Calculated properties

With r²SCAN+rVV10, we obtain for RbSc₅Te₈ (space group C2/m) a volume of 31 Å³/atom. With r2SCAN, we obtain for Y₃RhPt₂In₂Sn (space group Amm2) an electrons per atom (filled shells, In 5s) of 1.1, a band centre from the Fermi level (filled shells, In 5s) of -5.93 eV, an electrons per atom (filled shells, In 5p) of 2.2, a band centre from the Fermi level (filled shells, In 5p) of -2.54 eV, an electrons per atom (filled shells, Sn 5s) of 1.3 and a band centre from the Fermi level (filled shells, Sn 5s) of -7.89 eV. Calculations on Bi2Pd3RhO8 (space group P-1) with r2SCAN yield a net magnetic moment of 0.0 μB/atom. With r²SCAN shifted to the HSE06 gap, we obtain for Zn₂MoO₄(TeO₃) (space group P2₁) a refractive index at long wavelengths of 2.00, an electronic permittivity of 4.00, a refractive index at 589 nm of 2.05, a birefringence at long wavelengths of 0.025, a birefringence at 589 nm of 0.030 and a Abbe number of 27. Calculations on BaSrRhCu (space group R3m) with r²SCAN+rVV10 yield an interband ε2 (0.5 eV) of 59, an interband ε2 (0.75 eV) of 45, an interband ε2 (1 eV) of 23, an interband ε2 (1.25 eV) of 13, an interband ε2 (1.5 eV) of 11 and an interband ε2 (2 eV) of 13. Calculations on MgNb₂O₆ (magnesium niobate) (space group Pbcn) with r2SCAN yield an elastic constant (C11) of 238 GPa, an elastic constant (C12) of 109 GPa, an elastic constant (C13) of 120 GPa, an elastic constant (C22) of 219 GPa, an elastic constant (C23) of 84.6 GPa and an elastic constant (C33) of 274 GPa. Calculations on RbLaCr2O8 (space group P4/nnc) with r²SCAN shifted to the HSE06 gap yield an onset of direct absorption at 1 per μm of 3.95 eV, a calculated onset above band gap of 0.12 eV, an onset of direct absorption at 10 per μm of 4.14 eV, a direct absorption at 589 nm of 0.00 per μm and an efficiency of an ideal solar cell 0.5 μm thick by direct absorption of 0.1 %. Calculations on low-temperature 2H-barium manganite with r²SCAN+U yield a mean electron effective mass of 3.80 m_e. Calculations on CeCm₄N₅ (space group R3̄m) with r2SCAN yield an interband ε2 (0.5 eV) of 16, an interband ε2 (0.75 eV) of 8.9, an interband ε2 (1 eV) of 7.5, an interband ε2 (1.25 eV) of 8.8, an interband ε2 (1.5 eV) of 8.9 and an interband ε2 (2 eV) of 7.7. Calculations on Eu₂Pt₃CuSi₄ (space group P4̄m2) with r2SCAN yield a states at the Fermi level per eV per atom of its element (Eu 5d) of 0.47, a states at the Fermi level per eV per atom of its element (Eu 4f) of 1.27, a states at the Fermi level per eV per atom of its element (Pt 5d) of 0.24, a states at the Fermi level per eV per atom of its element (Cu 3d) of 0.14 and a states at the Fermi level per eV per atom of its element (Si 3p) of 0.37. With r²SCAN+SOC, we obtain for Rb2SnI6 (space group Fm-3m) a valence spin splitting of 0.00 meV, a valence spin splitting coefficient α of 0.00 eV Å, a conduction spin splitting of 0.00 meV and a conduction spin splitting coefficient α of 0.00 eV Å. Calculations on ScMoB₂ (space group Pmc2₁) with r2SCAN yield a unscreened plasma energy of free electrons of 4.41 eV, a least unscreened plasma energy over polarisations of 2.26 eV, a lowest plasmon of 20.71 eV, a sunlight absorbed by an opaque piece of 48 %, a daylight through a 10 nm film of 24 % and a width of hyperbolic range of 0.80 eV. With HSE06, we obtain for TlBiMn2Cl8 (space group P-1) a calculated least direct gap of 4.04 eV and a calculated band gap with spin-orbit coupling of 3.09 eV. Calculations on Sc₈Se₃S₄ (space group C2/m) with r2SCAN yield an elastic constant (C11) of 200 GPa, an elastic constant (C12) of 33.8 GPa, an elastic constant (C13) of 31.8 GPa, an elastic constant (C22) of 193 GPa, an elastic constant (C23) of 33.1 GPa and an elastic constant (C33) of 198 GPa. With r²SCAN+rVV10, we obtain for KYZnTe₃ (space group Cmcm) a distance to the next valence band of 0.09 eV. With r²SCAN+rVV10, we obtain for 119Sn Mössbauer spectroscopy of In₂GaSnSe₆ (space group C2/c) an isomer shift against CaSnO3 or SnO2 (Sn) of 2.95 mm/s, a quadrupole splitting (Sn) of 0.33 mm/s, a field gradient Vzz (Sn) of -3.84 ×10²¹ V/m² and a field gradient's asymmetry (Sn) of 0.44. With r2SCAN, we obtain for Y₂Ni₄AuGe₃ (space group P4̄m2) a states at the Fermi level per eV per atom of its element (Y 4d) of 0.76, a states at the Fermi level per eV per atom of its element (Ni 3d) of 0.67, a states at the Fermi level per eV per atom of its element (Au 5d) of 0.17, a states at the Fermi level per eV per atom of its element (Ge 4s) of 0.040 and a states at the Fermi level per eV per atom of its element (Ge 4p) of 0.46. With r2SCAN, we obtain for Ta₆NbRu₅ (space group Immm) a shear modulus of 92.4 GPa, a Young's modulus of 248 GPa, a Poisson ratio of 0.34, a density of 14.6 g/cm³, a hydrostatic bulk modulus of 256 GPa and a universal anisotropy index of 0.19. With r²SCAN+U shifted to the HSE06 gap, we obtain for KFeF₄ (potassium tetrafluoroferrate(III)) (space group Cmcm) an onset of direct absorption at 1 per μm of 5.14 eV, a calculated onset above band gap of 0.21 eV, an onset of direct absorption at 10 per μm of 5.80 eV, a direct absorption at 589 nm of 0.00 per μm and an efficiency of an ideal solar cell 0.5 μm thick by direct absorption of 0.0 %. Calculations on C₁₆H₁₆O₅ (space group P2₁) with r²SCAN+rVV10 yield a nearest neighbours (H–O) of 0.98 Å, a nearest neighbours (C–H) of 1.08 Å, a nearest neighbours (C–O) of 1.22 Å and a nearest neighbours (C–C) of 1.36 Å. Calculations on Cs₃HSe (space group Pmmn) with r²SCAN+rVV10 yield a hole mass (along b) of 3.9 m_e, a hole mass (along a) of 4.8 m_e and a hole mass (along c) of 7.6 m_e. Calculations on Ag₂Bi₂Al₂S₃Cl₈ (space group P6̄2c) with r²SCAN+rVV10 yield a mean electron effective mass of 0.59 m_e. Calculations on FrSnSbTe₃ (space group P2₁/m) with r²SCAN+rVV10 yield a quadrupole coupling size (Sb) of 29.2 MHz and a highest NQR line (Sb) of 8.20 MHz. With r2SCAN, we obtain for Na5TaO5 (space group C2/c) a mean electron effective mass of 0.54 m_e.